vdW-DF-C09 run on ordered Sn₀.₇₅Ge₀.₂₅O₂ (space group Pmmm), V_O⁰ (site 1 of 4), 24-atom cell, from the pure elements finished: formation energy E_f = 3.67 eV
rev-vdW-DF2 run on GeSb₂Se₄ (space group R3m), V_Se⁰ (next to 6 Sb), 28-atom cell, from the pure elements finished: formation energy E_f = 1.73 eV
DFT (PBEsol) run on Li2MnF4 (space group Cmmm), neutral F vacancy (4-fold site), 28-atom cell, from the pure elements finished: formation energy E_f = 5.51 eV
MACE-MPA-0 (machine-learned potential) run on Hf2Sn2S7Se (space group Cm), neutral S vacancy (site 4 of 5), 24-atom cell, from the pure elements finished: formation energy E_f = 1.21 eV
DFT (PBE) run on ordered Sn₀.₁₂₅Si₀.₃₇₅Ge₀.₅ (space group R3m), V_Ge⁰ (site 2 of 4), 32-atom cell, from the pure elements (remark: doubtful: it includes the strain energy of another functional's geometry) finished: formation energy E_f = 2.57 eV
DFT-LDA run on Ge5SnN8 (space group Pm), neutral Sn-on-Ge antisite (site 2 of 5), 28-atom cell, from the pure elements (remark: doubtful: it includes the strain energy of another functional's geometry) finished: formation energy E_f = 1.10 eV
DFT (r2SCAN) run on TiSiGe (space group P2/c), Ti_Si⁰, 24-atom cell, from the pure elements (remark: doubtful: it includes the strain energy of another functional's geometry) finished: formation energy E_f = 0.60 eV
DFT (PBE) run on half-Heusler AuMnSn, V_Sn⁰, 24-atom cell, from the pure elements finished: formation energy E_f = 2.23 eV
SevenNet-l3i5 (machine-learned potential) run on In₃AsSb₂ (space group I-4m2), Sbᵢ⁰, 30-atom cell, from the pure elements finished: formation energy E_f = 1.81 eV
DFT (PBEsol) run on Al8Te4SeS3, neutral Al vacancy (site 3 of 4) in a sheet, 32-atom cell, from the pure elements finished: formation energy E_f = 1.06 eV
revTPSS run on wurtzite MgO, V_O⁰, 36-atom cell, Mg-rich (remark: doubtful: it includes the strain energy of another functional's geometry) finished: formation energy E_f = 0.82 eV
PET-MAD-S 1.6 (machine-learned potential) run on Mg₅In (space group P-62m), V_Mg⁰ (next to 2 In and 10 Mg), 36-atom cell, Mg-rich finished: formation energy E_f = 0.77 eV